- PbGd2I2 (P-3m1, trigonal): DFT-HSE06 calculated band gap 0.29 eV
- PtCu2Al6 (Immm): DFT-r2SCAN interband ε2 (3 eV) 18, interband ε2 (5 eV) 5.4
- LaPtSi2 (Cmcm, orthorhombic): DFT-r2SCAN colour CIELAB (L*) 75, colour CIELAB (a*) 0.00, colour CIELAB (b*) 4, colour CIELAB (C*) 4
- Mn2NbV3O12 (Pm, monoclinic): r2SCAN+U energy above hull 22 meV/atom, density 4.34 g/cm³
- AgNiAlF6 (P-31c, trigonal): r2SCAN+U Curie Weiss temperature -0.63 K
- HfZr3N4 (R-3m): DFT-r2SCAN daylight through a 10 nm film 65 %, width of hyperbolic range 0.00 eV, mean interband ε2 from 800 to 2500 nm 6.0
- CaLa3Mg (C2/m): DFT-r2SCAN formation energy -0.02 eV/atom
- Mn2FeCoP2 (Pmc21, orthorhombic): DFT-r2SCAN net magnetic moment 0.00 μB/atom